{"compound": "L12 TaRh3", "space_group": "Pm-3m", "system": "Y_Ta, 1 in 8", "method": "BEEF-vdW", "density of states within about 0.4 eV of the Fermi energy [states/eV per atom]": 0.666}